Computed values

Calculations on MoO2Br2* dissociation to MoOBr2* + O* over the hexagonal MoSi2(10-11) surface with Si termination with RPBE//rev-vdW-DF2 yield an activation energy (E_a) relative to the adsorbed reactant state of 0.66 eV and an energy of the activated complex relative to the reactant in the gas phase of -0.94 eV. With rev-vdW-DF2, we obtain for splitting of chemisorbed or physisorbed Al(C2H5)Cl2 into AlCl2* + C2H5* on aluminum-terminated θ-CuAl2(001) (remark: this method missed its lab check) an activation energy (E_a) relative to the adsorbed reactant state of 0.66 eV and an energy of the activated complex relative to the reactant in the gas phase of -1.04 eV. Calculations on the surface reaction Al(CH3CH(CH2)CH3)3Br(ads) → Al(CH3CH(CH2)CH3)3(ads) + Br(ads) on Al3Sc(111) with mixed Al/Sc termination with optB88-vdW//rev-vdW-DF2 (remark: the same calculation in rev-vdW-DF2 missed its lab check; only an estimate, as no saddle converged) yield an activation energy (E_a) relative to the adsorbed reactant state of 0.37 eV. Calculations on the loss of one H atom from adsorbed CH3N(CH2)NH2 to the Ni(111) surface, leaving CH3N(CH)NH2* and H* with r2SCAN+rVV10//rev-vdW-DF2 (remark: the same calculation in rev-vdW-DF2 missed its lab check) yield an activation energy (E_a) relative to the adsorbed reactant state of 0.65 eV. Calculations on CH2NH* → CH2N* + H* on the Si/Ti-terminated C54-TiSi2(131) surface (lattice parameters a < b < c) with r2SCAN+rVV10//rev-vdW-DF2 (remark: the same calculation in rev-vdW-DF2 missed its lab check) yield an activation energy (E_a) relative to the adsorbed reactant state of 1.60 eV and an energy of the activated complex relative to the reactant in the gas phase of -0.84 eV. Calculations on the reaction Rh(hfac)(CO)* → Rh(hfac)* + CO* on Rh(211) (hfac: hexafluoroacetylacetonate) with optB88-vdW//rev-vdW-DF2 (remark: the same calculation in rev-vdW-DF2 missed its lab check) yield an activation energy (E_a) relative to the adsorbed reactant state of 0.12 eV. With RPBE//rev-vdW-DF2, we obtain for dissociation of adsorbed AlCl3 into AlCl2* and Cl* on Al-terminated Al3Ta(110) an activation energy (E_a) relative to the adsorbed reactant state of 0.44 eV and an energy of the activated complex relative to the reactant in the gas phase of -1.01 eV. With RPBE//rev-vdW-DF2, we obtain for the loss of one N atom from adsorbed NH2N to the Mo(321) surface, leaving NH2* and N* an activation energy (E_a) relative to the adsorbed reactant state of 0.62 eV. Calculations on the surface reaction SiBr2N(CH3)2_ads → N(CH3)2_ads + SiBr2_ads on tetragonal WSi2(112), Si termination with rev-vdW-DF2 (remark: this method missed its lab check) yield an activation energy (E_a) relative to the adsorbed reactant state of 0.22 eV. Calculations on CH3OH* → CH3* + OH* on Ru(0001) with RPBE//rev-vdW-DF2 yield an activation energy (E_a) relative to the adsorbed reactant state of 1.82 eV and an energy of the activated complex relative to the reactant in the gas phase of 1.70 eV. Calculations on breakdown of Al(CH2CHCH2)(C2H5) already adsorbed on Al/Ni-terminated NiAl(110) into Al(CH2CHCH2)* and C2H5* with RPBE//rev-vdW-DF2 yield an activation energy (E_a) relative to the adsorbed reactant state of 0.83 eV. With r2SCAN+rVV10//rev-vdW-DF2, we obtain for OH* → H* + O* on Pt(111) (remark: the same calculation in rev-vdW-DF2 missed its lab check) an activation energy (E_a) relative to the adsorbed reactant state of 1.06 eV.